Calculated properties

Calculations on Pt_{Se}^0 (site 1 of 2) in a sheet of Pt2SSe3 (cell size N_atoms = 24) with DFT-PBEsol yield an electron affinity χ of 4.48 eV.

Calculations on V_{Ge}^0 (next to 2 Ge and 2 Sn) in SnGe [#8] (36-atom supercell, Sn-rich conditions) with hybrid DFT (HSE06) (remark: doubtful: it includes the strain energy of another functional's geometry) yield a defect formation enthalpy ΔH_f of 2.05 eV.